Computed values

## Pb₂Ca₂SbBiS (I4mm)
HSE results
crystal density: 6.290 g/cc
average nearest-neighbour interatomic distance: 2.854 Å
cell length a: 5.098 Å
unit-cell parameter c: 17.42 Å
nearest-neighbor distance averaged over Pb atoms: 2.954 Å